Compound, Symmetry, Case, Method, Remark, Result, expt.
Ba2Ag2SeTeF2, #99, -, HSE06 hybrid DFT, -, lattice constant a 4.451 Å; lattice constant c 9.672 Å; density 6.369 g/cm³; mean distance to the nearest neighbour 2.739 Å, -
Mg2Cd3Se2Te3, #44, at a pressure of 4 GPa, r2SCAN meta-GGA, -, lattice constant a 4.393 Å; lattice constant b 4.390 Å; lattice constant c 30.55 Å; density 5.223 g/cm³; mean distance to the nearest neighbour 2.641 Å; shortest distance from Mg to its first shell of neighbours 2.535 Å, -
cadmium diarsenide, #98, -, DFT (PBEsol), -, lattice constant a 7.959 Å; lattice constant c 4.672 Å; density 5.885 g/cm³; mean distance to the nearest neighbour 2.533 Å; shortest distance from As to its first shell of neighbours 2.453 Å; longest distance from As to its first shell of neighbours 2.692 Å, "a = 7.95, c = 4.68 Å (tetragonal), density 5.64 g/cm³ (tetragonal)"
ZrNbCGe, #164, -, r2SCAN meta-GGA, -, lattice constant a 3.298 Å; lattice constant c 13.10 Å; density 7.233 g/cm³; mean distance to the nearest neighbour 2.384 Å, -
vanadium digermanide, #139, -, r2SCAN meta-GGA, -, lattice constant a 3.259 Å; lattice constant c 8.177 Å; density 7.502 g/cm³; mean distance to the nearest neighbour 2.638 Å, -
YFeB, #129, -, r2SCAN meta-GGA, -, lattice constant a 3.439 Å; lattice constant c 8.070 Å; density 5.413 g/cm³; mean distance to the nearest neighbour 2.311 Å; mean distance from B to its 4 nearest neighbours 2.092 Å, -
K6Hg3O, #12, -, DFT (PBEsol), -, lattice constant a 13.14 Å; lattice constant b 7.754 Å; lattice constant c 7.171 Å; density 3.898 g/cm³; mean distance to the nearest neighbour 2.656 Å; β of the conventional cell 96.25 °, -
Ga3AlBP5, #160, -, r2SCAN meta-GGA, -, lattice constant a 3.740 Å; lattice constant c 46.17 Å; density 3.579 g/cm³; mean distance to the nearest neighbour 2.243 Å, -
germanium(II) oxide, #129, -, rVV10, doubtful, lattice constant a 3.271 Å; mean distance from the O site to its 6 nearest neighbours 2.353 Å, -
CoBiS, #31, biaxially strained by +1.5% in the (010) plane, r2SCAN meta-GGA, -, lattice constant a 3.743 Å; lattice constant b 4.922 Å; lattice constant c 6.044 Å; density 8.947 g/cm³; mean distance to the nearest neighbour 2.399 Å; shortest distance from Co to its first shell of neighbours 2.305 Å, -
La2W4SiGe3C2, I4mm, -1.6% uniaxial strain along [110], r2SCAN meta-GGA, -, lattice constant a 5.960 Å; lattice constant c 11.27 Å; density 10.65 g/cm³; mean distance to the nearest neighbour 2.342 Å; shortest distance from Si to its first shell of neighbours 2.500 Å; longest distance from Si to its first shell of neighbours 2.582 Å, -
FeB, P-6m2, +0.75% biaxial strain in the (11-20) plane, r2SCAN meta-GGA, -, lattice constant a 2.643 Å; lattice constant c 2.694 Å; density 6.837 g/cm³; mean distance to the nearest neighbour 2.030 Å; shortest distance from Fe to its first shell of neighbours 2.030 Å; longest distance from Fe to its first shell of neighbours 2.035 Å, unstrained FeB (Pnma): density 6.75 g/cm³
Ga4AlP2As3, R3m, +3% biaxial strain in the (0001) plane, HSE06 hybrid DFT, -, lattice constant a 4.075 Å; lattice constant c 47.87 Å; density 4.287 g/cm³; mean distance to the nearest neighbour 2.426 Å; shortest distance from P to its first shell of neighbours 2.371 Å; longest distance from P to its first shell of neighbours 2.459 Å, -
ReMoS3Te, #156, at a pressure of 6 GPa, r2SCAN+D3(BJ), -, lattice constant a 3.147 Å; lattice constant c 12.29 Å; density 7.970 g/cm³; mean distance to the nearest neighbour 2.432 Å; shortest distance from Re to its first shell of neighbours 2.333 Å; longest distance from Re to its first shell of neighbours 2.333 Å, -
CaAg2Ge2, #139, +2% axial strain in the [110] direction, r2SCAN meta-GGA, -, lattice constant a 4.343 Å; lattice constant c 10.88 Å; density 6.495 g/cm³; mean distance to the nearest neighbour 2.670 Å; shortest distance from Ge to its first shell of neighbours 2.395 Å; longest distance from Ge to its first shell of neighbours 2.651 Å, "unstrained CaAg2Ge2 (ThCr2Si2 type, I4/mmm): a = 4.33, c = 10.93 Å"
Mg3ZnSi2O8, Cm, +2% uniaxial strain along [001], HSE06 hybrid DFT, -, lattice constant a 9.342 Å; lattice constant b 2.751 Å; lattice constant c 9.603 Å; density 4.339 g/cm³; mean distance to the nearest neighbour 1.855 Å; shortest distance from Si to its first shell of neighbours 1.718 Å, -